an isolated pair of neutral F and Te atoms, lowest electronic state found, relative to the separate atoms by scalar-relativistic CCSD(T) (remark: not checked against measurements) → interaction energy ΔE_int at 1.1 Å 43.47 eV, interaction energy ΔE_int at 1.2 Å 23.93 eV, interaction energy ΔE_int at 1.3 Å 12.09 eV, interaction energy ΔE_int at 1.4 Å 5.005 eV, interaction energy ΔE_int at 1.5 Å 0.844 eV, interaction energy ΔE_int at 1.6 Å -1.520 eV